Task: estimate the r²SCAN+U result for SrFe(SeO₄)₂ in P1̄, No. 2.
Answer: bandgap pressure coefficient αP -1.5 meV/GPa, computed band-gap deformation potential dE_g/d ln V 0.09 eV, computed aV (lowest direct gap) 0.25 eV, d ln μ/d ln V of the magnetic moment μ 0.00 and bulk modulus B 57.4 GPa